{"compound": "metathesis reaction GeCl4 + SiH2Cl2 → GeHCl3 + SiHCl3 in the gas phase", "method": "transition-state theory with Eckart tunneling on PW6B95-D3(BJ)//ωB97X-D3(BJ)", "remark": "not checked against measurements", "log10 of the rate constant in cm³ molecule⁻¹ s⁻¹ (100 °C, high-pressure limit)": -36.9, "log10 of the rate constant in cm³ molecule⁻¹ s⁻¹ (200 °C, high-pressure limit)": -32.2, "log10 of the rate constant in cm³ molecule⁻¹ s⁻¹ (300 °C, high-pressure limit)": -29.2, "log10 of the rate constant in cm³ molecule⁻¹ s⁻¹ (400 °C, high-pressure limit)": -27.1}
{"compound": "homogeneous gas-phase protolytic reaction between NbCl5 and CH3OH producing Nb(CH3O)Cl4 and HCl", "method": "transition-state theory with Eckart tunneling on r2SCAN-D4//ωB97X-D3(BJ)", "remark": "the same calculation in ωB97M-V missed its lab check on rates", "log10 of the rate constant in cm³ molecule⁻¹ s⁻¹ (100 °C, high-pressure limit)": -12.3, "log10 of the rate constant in cm³ molecule⁻¹ s⁻¹ (200 °C, high-pressure limit)": -12.6, "log10 of the rate constant in cm³ molecule⁻¹ s⁻¹ (300 °C, high-pressure limit)": -12.7, "log10 of the rate constant in cm³ molecule⁻¹ s⁻¹ (400 °C, high-pressure limit)": -12.8}